HSE06+D3 gives Sb2Se3 (C2/m) a theoretical bandgap of 0.7 eV. When Sb2Se3 (orthorhombic, Pnma) is measured, the band gap is 1.2 eV. the study of doping limits (r2SCAN, against HSE06's band edges) predicts that Cd₄Te₃S (I4̄2m) has a p-type Fermi level limit above Ev of -0.17 eV and a depth of the n-type pinning level below the bottom of the conduction band of -0.60 eV.